DFT results

Calculations on 3C-SiC (F-43m) with V on 6.25% of the Si sites (3.0×10²¹ cm⁻³) (periodic array of neutral dopants, at the undoped r2SCAN lattice, site symmetry -42m, no spin-orbit coupling) with TASK on r2SCAN geometries (remark: not checked against measurements; another form is close in energy, and other methods may prefer it) yield a ⟨E⟩ − E_VBM of the lowest minority-spin V d conduction-band level of 3.58 eV, a lower edge of the lowest minority-spin V d band in the conduction band relative to the VBM of 2.63 eV, an upper band edge of the lowest minority-channel V d state in the conduction band relative to the VBM of 4.18 eV, a percent occupancy of the lowest minority-spin V d resonant level in the conduction band of 0.0 % and a share on V of the lowest minority-spin V d level in the conduction band of 70 %.